germanium (100)-(2×1) surface, dimer dangling bonds each saturated by one H, reaction Ge-H* + GaMe3 → Ge-Me* + GaHMe2 (ligand's swap with surface hydrogen), 1.28 nm² surface cell | transition-state theory on r2SCAN+rVV10 (remark: not checked against measurements) | log10 k (s⁻¹) for barrier crossing from the adsorbed state, 300 °C 1.7 | log10 k (s⁻¹) for barrier crossing from the adsorbed state, 400 °C 3.2
H-covered Si(111), reaction GeCl4(g) + H* → GeCl3* + HCl(g) (exchange with a surface group; the two bonds swap partners) at a surface Si atom, 1.15 nm² surface cell | transition-state theory on HSE06-D3(BJ)//r2SCAN+rVV10 with a CCSD(T) cluster correction (remark: not checked against measurements) | log10 k (s⁻¹) for barrier crossing from the adsorbed state, 800 °C 1.7 | log10 k (s⁻¹) for barrier crossing from the adsorbed state, 1000 °C 3.6
α-Al2O3(0001) bearing 15.3 bridging OH per nm² (hydroxylated), reaction O-H* + O-In(OH)2* → (O)2In(OH)* + H2O (condensation; following O-H* + InMe3 → O-InMe2* + CH4 and then O-InMe2* + H2O → O-InMe(OH)* + CH4 and then O-InMe(OH)* + H2O → O-In(OH)2* + CH4; the grafted In is bonded to one O and two OH of the surface), 1.37 nm² supercell | transition-state theory on HSE06-D3(BJ)//r2SCAN+rVV10 (remark: not checked against measurements; the products lie above the transition state) | barrier-crossing rate constant at 100 °C expressed as log10(k/s⁻¹) 3.5 | barrier-crossing rate constant at 200 °C expressed as log10(k/s⁻¹) 5.4 | barrier-crossing rate constant at 300 °C expressed as log10(k/s⁻¹) 6.7 | barrier-crossing rate constant at 400 °C expressed as log10(k/s⁻¹) 7.6
adsorbate-free Ge(001)-(2×1), reaction Pb (adatom) + Ge (top layer) → Pb (top layer) + Ge (adatom) (an adatom's exchange into the top layer), 2.56 nm² surface cell | transition-state theory on HSE06-D3(BJ)//r2SCAN+rVV10 (remark: not checked against measurements) | decadic logarithm of the kinetic constant for passing over the barrier, k in s⁻¹, at 300 °C 2.4 | decadic logarithm of the kinetic constant for passing over the barrier, k in s⁻¹, at 400 °C 3.9 | decadic logarithm of the kinetic constant for passing over the barrier, k in s⁻¹, at 500 °C 5.0
hydroxylated m-HfO2(-111) (2.3 terminal OH nm⁻², 2.3 bridging OH nm⁻²), reaction O-H* + TaF5 → O-TaF4* + HF (first ligand exchange), 1.31 nm² supercell | transition-state theory on RPBE//r2SCAN+rVV10 (remark: r2SCAN+rVV10 missed its lab check on barriers; a higher saddle may lie on the way; a lower path may exist; the products lie above the transition state) | log10 k for the surface reaction of the adsorbed reactant (k in s⁻¹, 100 °C) -1.4 | log10 k for the surface reaction of the adsorbed reactant (k in s⁻¹, 200 °C) 1.6 | log10 k for the surface reaction of the adsorbed reactant (k in s⁻¹, 300 °C) 3.5 | log10 k for the surface reaction of the adsorbed reactant (k in s⁻¹, 400 °C) 4.8
α-AlF3 (11-20), ligand transfer F* + Hhfac → hfac* + HF, which hands hfac to a top Al atom (originally bonded to 5 F), 1.39 nm² surface cell | transition-state theory on ωB97M-V//r2SCAN+rVV10 (remark: r2SCAN+rVV10 missed its lab check on barriers) | log10 k (k in s⁻¹) at 150 °C, starting from the adsorbed state -2.0 | log10 k (k in s⁻¹) at 250 °C, starting from the adsorbed state 1.0 | log10 k (k in s⁻¹) at 350 °C, starting from the adsorbed state 3.1
otherwise adsorbate-free GaSb(110) surface, reaction Ga(C2H5)2* → GaC2H5* + H* + C2H4(g) (β-hydride elimination; the group's β H atom goes to a surface Ga atom that is three or more bonds from its site) at two bonded surface atoms (Ga-H and Sb-Ga(C2H5)2), 1.58 nm² surface cell | transition-state theory on HSE06-D3(BJ)//r2SCAN+rVV10 (remark: not checked against measurements; the products lie above the transition state) | decadic logarithm of the kinetic constant for passing over the barrier, k in s⁻¹, at 400 °C 2.3 | decadic logarithm of the kinetic constant for passing over the barrier, k in s⁻¹, at 550 °C 4.3 | decadic logarithm of the kinetic constant for passing over the barrier, k in s⁻¹, at 700 °C 5.6
zinc-blende ZnS(110), with one H2S for each top Zn, a third of them split into SH and H, reaction S-H* + InMe3 → S-InMe2* + CH4 (first ligand exchange), 1.22 nm² surface cell | transition-state theory on ωB97M-V//r2SCAN+rVV10 (remark: r2SCAN+rVV10 missed its lab check on barriers) | log10 k (s⁻¹) for barrier crossing from the adsorbed state, 100 °C 7.4 | log10 k (s⁻¹) for barrier crossing from the adsorbed state, 200 °C 8.5 | log10 k (s⁻¹) for barrier crossing from the adsorbed state, 300 °C 9.3 | log10 k (s⁻¹) for barrier crossing from the adsorbed state, 400 °C 9.8
clean InP(110), reaction Zn(C2H5)2(g) → ZnC2H5* + C2H5* (dissociative adsorption; ZnC2H5 goes to the P atom and C2H5 to the In atom) at two top atoms that face each other across a trough (bare In and bare P), 1.47 nm² cell | transition-state theory on rev-vdW-DF2//r2SCAN+rVV10 (remark: r2SCAN+rVV10 missed its lab check on barriers) | log10 k for the surface reaction of the adsorbed reactant (k in s⁻¹, 400 °C) 12.1
β-Si3N4(0001) with NH2 and NH coverages of 6.0 and 6.0 nm⁻², etch step (*N)2(*NH)Ge(NH2) + HF(g) + H2O(g) → (*N)2(*NH)GeF + H2O(g) + NH3(g) (HF replacing NH2, with H2O as the proton's relay; Ge in place of the reacting Si atom), 1.50 nm² surface cell | transition-state theory on RPBE//r2SCAN+rVV10 (remark: r2SCAN+rVV10 missed its lab check on barriers) | log₁₀ of the surface reaction rate constant k (s⁻¹) from the adsorbed state at 25 °C -5.7 | log₁₀ of the surface reaction rate constant k (s⁻¹) from the adsorbed state at 250 °C 2.2 | log₁₀ of the surface reaction rate constant k (s⁻¹) from the adsorbed state at 600 °C 6.5
α-cristobalite SiO2(101) surface with 4.9 single silanol groups/nm², reaction O-Zr(NEtMe)3* + H2S → O-Zr(NEtMe)2(SH)* + HNEtMe (co-reactant's ligand exchange; following O-H* + Zr(NEtMe)4 → O-Zr(NEtMe)3* + HNEtMe; the grafted Zr is bonded to one O and one OH of the surface), 1.63 nm² supercell | transition-state theory on r2SCAN+rVV10 (remark: this method missed its lab check on barriers) | log k (k in s⁻¹) for crossing the barrier from an intermediate, 100 °C 4.9 | log k (k in s⁻¹) for crossing the barrier from an intermediate, 200 °C 6.0 | log k (k in s⁻¹) for crossing the barrier from an intermediate, 300 °C 6.8 | log k (k in s⁻¹) for crossing the barrier from an intermediate, 400 °C 7.3
otherwise adsorbate-free InAs(110) surface, reaction AsH2* → AsH* + H* (decomposition of an adsorbed fragment; the group's H moves to a surface As atom that is three or more bonds from its site) at two bonded surface atoms (In-AsH2 and As-H), 1.57 nm² surface cell | transition-state theory on r2SCAN+rVV10 (remark: this method missed its lab check on barriers; a higher saddle may lie on the way; the surface rearranged as it relaxed) | decadic logarithm of the kinetic constant for passing over the barrier, k in s⁻¹, at 400 °C 3.0 | decadic logarithm of the kinetic constant for passing over the barrier, k in s⁻¹, at 550 °C 4.6 | decadic logarithm of the kinetic constant for passing over the barrier, k in s⁻¹, at 700 °C 5.7
H/Si0.5Ge0.5(100)-(2×1) with 1 H on every dimer atom, reaction Si-H* + SiCl4 → Si-SiCl3* + HCl (ligand exchange on a hydrogen-ended surface), 1.22 nm² surface cell | transition-state theory on r2SCAN+rVV10 (remark: not checked against measurements; one random arrangement of the alloy) | log10 k (s⁻¹) for barrier crossing from the adsorbed state, 300 °C -3.9 | log10 k (s⁻¹) for barrier crossing from the adsorbed state, 400 °C -1.4
amorphous Ta2O5 with 4.7×10¹⁴ OH/cm², reaction O-H* + O-AlMe2* → (O)2AlMe* + CH4 (later ligand exchange; following O-H* + AlMe3 → O-AlMe2* + CH4; the grafted Al is bonded to one O and one OH of the surface), 1.27 nm² surface cell | transition-state theory on rev-vdW-DF2//r2SCAN+rVV10 (remark: r2SCAN+rVV10 missed its lab check on barriers; one patch of a glass that a learned potential made) | decadic logarithm of the kinetic constant for passing over the barrier, k in s⁻¹, at 100 °C 0.5 | decadic logarithm of the kinetic constant for passing over the barrier, k in s⁻¹, at 200 °C 3.0 | decadic logarithm of the kinetic constant for passing over the barrier, k in s⁻¹, at 300 °C 4.6 | decadic logarithm of the kinetic constant for passing over the barrier, k in s⁻¹, at 400 °C 5.7
hydroxylated hexagonal La2O3(0001), with 10.0 OH per nm², reaction O-H* + Zr(NEtMe)4 → O-Zr(NEtMe)3* + HNEtMe (first ligand exchange), 1.20 nm² cell | transition-state theory on HSE06-D3(BJ)//r2SCAN+rVV10 (remark: r2SCAN+rVV10 missed its lab check on barriers; crowded by its periodic images) | log10 k (s⁻¹) for barrier crossing from the adsorbed state, 100 °C 11.3 | log10 k (s⁻¹) for barrier crossing from the adsorbed state, 200 °C 11.6 | log10 k (s⁻¹) for barrier crossing from the adsorbed state, 300 °C 11.8 | log10 k (s⁻¹) for barrier crossing from the adsorbed state, 400 °C 11.9
hydroxylated (110) face of rutile SnO2 with 4.7 terminal OH and 4.7 bridging OH per nm², reaction O-SnMe3* + H2O → O-SnMe2(OH)* + CH4 (co-reactant's ligand exchange; following O-H* + SnMe4 → O-SnMe3* + CH4; the grafted Sn is bonded to one O of the surface), 1.29 nm² surface cell | transition-state theory on r2SCAN+rVV10 (remark: this method missed its lab check on barriers; other bonds change too; sensitive to the slab's thickness) | log10 k (s⁻¹) for barrier crossing from the adsorbed state, 300 °C 0.7 | log10 k (s⁻¹) for barrier crossing from the adsorbed state, 400 °C 2.3
OH-covered a-InGaZnO4 with 6.9 OH sites per nm², reaction O-H* + InCl3 → O-InCl2* + HCl (first ligand exchange), 1.16 nm² supercell | transition-state theory on r2SCAN+rVV10 (remark: this method missed its lab check on barriers; a lower path may exist; a more strongly bound state lies off this path; one patch of a glass that a learned potential made; the gas binds more strongly elsewhere, from where a barrier would be higher; the products lie above the transition state) | log10 k for the surface reaction of the adsorbed reactant (k in s⁻¹, 100 °C) -4.6 | log10 k for the surface reaction of the adsorbed reactant (k in s⁻¹, 200 °C) -0.7 | log10 k for the surface reaction of the adsorbed reactant (k in s⁻¹, 300 °C) 1.9 | log10 k for the surface reaction of the adsorbed reactant (k in s⁻¹, 400 °C) 3.7
hydroxylated bixbyite In2O3(111) with 3.4 bridging OH/nm², reaction O-H* + InCl3 → O-InCl2* + HCl (first ligand exchange), 1.78 nm² surface cell | transition-state theory on r2SCAN+rVV10 (remark: this method missed its lab check on barriers; a barrierless path may exist; a higher saddle may lie on the way; the products lie above the transition state; the saddle may be that of another motion) | log10 k (s⁻¹) for barrier crossing from the adsorbed state, 100 °C -9.2 | log10 k (s⁻¹) for barrier crossing from the adsorbed state, 200 °C -4.4 | log10 k (s⁻¹) for barrier crossing from the adsorbed state, 300 °C -1.3 | log10 k (s⁻¹) for barrier crossing from the adsorbed state, 400 °C 0.9
Al(111) surface, no adsorbates or surface termination groups, reaction OMe* → H2C=O* + H* (ligand's decomposition on a metal; following MeOH → OMe* + H), 1.10 nm² surface cell | transition-state theory on RPBE//r2SCAN+rVV10 | decadic logarithm of the kinetic constant for passing over the barrier, k in s⁻¹, at 100 °C -10.8 | decadic logarithm of the kinetic constant for passing over the barrier, k in s⁻¹, at 200 °C -5.9 | decadic logarithm of the kinetic constant for passing over the barrier, k in s⁻¹, at 300 °C -2.7 | decadic logarithm of the kinetic constant for passing over the barrier, k in s⁻¹, at 400 °C -0.4
pristine (110) facet of AlAs, reaction Te(C2H5)2(g) → TeC2H5* + C2H5* (dissociative adsorption; TeC2H5 goes to the As atom and C2H5 to the Al atom) at two bonded surface atoms (bare Al and bare As), 1.36 nm² supercell | transition-state theory on RPBE//r2SCAN+rVV10 (remark: r2SCAN+rVV10 missed its lab check on barriers) | log10 k for the surface reaction of the adsorbed reactant (k in s⁻¹, 400 °C) 2.0 | log10 k for the surface reaction of the adsorbed reactant (k in s⁻¹, 550 °C) 4.1 | log10 k for the surface reaction of the adsorbed reactant (k in s⁻¹, 700 °C) 5.6
bare tetragonal W2N(001), of the β-Mo2N type, etch step *NH + HCl(g) → Cl (on 2 W) + *NH-H (HCl splitting its H-Cl bond; once the site has reacted with 1 HCl), 1.46 nm² cell | transition-state theory on rev-vdW-DF2//r2SCAN+rVV10 (remark: not checked against measurements; a barrierless path may exist; a higher saddle may lie on the way; a lower path may exist; its electronic state is in doubt; the reference surface relaxed to a lower form; the saddle covers only a later part of the step; the surface is metastable, as it has a lower form) | log10 of the barrier-crossing rate constant in s⁻¹ from the initial state, 25 °C -13.1 | log10 of the barrier-crossing rate constant in s⁻¹ from the initial state, 250 °C -1.8 | log10 of the barrier-crossing rate constant in s⁻¹ from the initial state, 600 °C 4.2
TiN(111) terminated by a full O layer occupying the next N lattice sites, with one O in three bearing H, reaction O-H* + WF6 → O-WF5* + HF (first ligand exchange), 0.93 nm² surface cell | transition-state theory on rev-vdW-DF2//r2SCAN+rVV10 (remark: r2SCAN+rVV10 missed its lab check on barriers) | log10 k (s⁻¹) for barrier crossing from the adsorbed state, 300 °C 5.0 | log10 k (s⁻¹) for barrier crossing from the adsorbed state, 400 °C 6.0
H-passivated Si0.75Ge0.25(001)-2×1, except at the reaction site, pseudomorphic to Si with −1.0% in-plane strain, reaction Cl* + H* → HCl(g) (recombinative desorption) at neighbouring atoms of two dimers in one row (Si-Cl and Ge-H), 2.36 nm² surface cell | transition-state theory on rev-vdW-DF2//r2SCAN+rVV10 (remark: r2SCAN+rVV10 missed its lab check on barriers; a lower path may exist; one random arrangement of the alloy; the saddle may be that of another motion) | decadic logarithm of the kinetic constant for passing over the barrier, k in s⁻¹, at 400 °C -3.9 | decadic logarithm of the kinetic constant for passing over the barrier, k in s⁻¹, at 600 °C 0.4 | decadic logarithm of the kinetic constant for passing over the barrier, k in s⁻¹, at 800 °C 3.1 | decadic logarithm of the kinetic constant for passing over the barrier, k in s⁻¹, at 1000 °C 4.9
otherwise H-covered diamond(110), reaction Cl* + H* → HCl(g) (recombinative desorption) at two bonded surface atoms (C-Cl and C-H), 1.07 nm² cell | transition-state theory on r2SCAN+rVV10 (remark: this method missed its lab check on barriers; a higher saddle may lie on the way; the products lie above the transition state; the saddle may be that of another motion) | decadic logarithm of the kinetic constant for passing over the barrier, k in s⁻¹, at 700 °C 5.3 | decadic logarithm of the kinetic constant for passing over the barrier, k in s⁻¹, at 900 °C 7.3 | decadic logarithm of the kinetic constant for passing over the barrier, k in s⁻¹, at 1100 °C 8.7
hydroxylated β-Ga2O3(010), with 5.8 terminal OH and 5.8 bridging OH per nm², reaction O-SnMe3* + H2O → O-SnMe2(OH)* + CH4 (co-reactant's ligand exchange; following O-H* + SnMe4 → O-SnMe3* + CH4; the grafted Sn is bonded to one O of the surface), 1.37 nm² cell | transition-state theory on ωB97M-V//r2SCAN+rVV10 (remark: r2SCAN+rVV10 missed its lab check on barriers) | log10 k (s⁻¹) for barrier crossing from the adsorbed state, 300 °C -0.1 | log10 k (s⁻¹) for barrier crossing from the adsorbed state, 400 °C 1.7
GaF3(01-12) + 1 GaF3 unit, ligand transfer F* + SiCl2(CH3)2 → Cl* + SiFCl(CH3)2, which hands Cl to the added Ga atom (originally bonded to 6 F), 2.01 nm² surface cell | transition-state theory on ωB97M-V//r2SCAN+rVV10 (remark: r2SCAN+rVV10 missed its lab check on barriers; a bond has opened before the start, over an unknown barrier; a higher saddle may lie on the way; the barrier may be largely the molecule's release from another site) | log10 k (k in s⁻¹) at 150 °C, starting from the adsorbed state -1.7 | log10 k (k in s⁻¹) at 250 °C, starting from the adsorbed state 1.1 | log10 k (k in s⁻¹) at 350 °C, starting from the adsorbed state 2.9
amorphous Si2N2O surface with 1.7 NH2/nm², 3.4 OH/nm² and 3.4 NH/nm², etch step (*O)Si(OH)3 + H2O(g) + H2O(g) → *OH + H2O(g) + Si(OH)4(g) (H2O breaking the last Si-O back bond, with a second H2O as the proton's relay; once the site has reacted with 2 H2O), Si site with initial Si-O bond lengths of 1.62, 1.62, 1.63 and 1.63 Å, cleavage of the 1.62 Å bond, 1.18 nm² surface cell | transition-state theory on RPBE//r2SCAN+rVV10 (remark: r2SCAN+rVV10 missed its lab check on barriers; a higher saddle may lie on the way; its edge-sharing tetrahedra may be unusually reactive; one patch of a glass that a learned potential made; one site of one small amorphous model; the surface is metastable, as it has a lower form) | log₁₀ of the surface reaction rate constant k (s⁻¹) from the adsorbed state at 25 °C -10.7 | log₁₀ of the surface reaction rate constant k (s⁻¹) from the adsorbed state at 250 °C -1.7 | log₁₀ of the surface reaction rate constant k (s⁻¹) from the adsorbed state at 600 °C 3.1